Computed values

We ran r2SCAN+rVV10 on non-crystalline 28.2In2O3·38.5HfO2·33.3ZnO (remark: a learned potential made the glass) and found that its density is 7.545 g/cm³, its Young's modulus (Y) is 114 GPa, its mean number of nearest neighbours around a cation is 5.48, its mean nearest-neighbour bond distance is 2.109 Å and its energy of formation is -2.40 eV per atom. When non-crystalline 61ZrO2·39TiO2 is calculated with r2SCAN with HSE06's shift (remark: a learned potential made the glass), the computed optical band gap (Tauc) is 4.30 eV and the n (λ = 633 nm) is 2.279.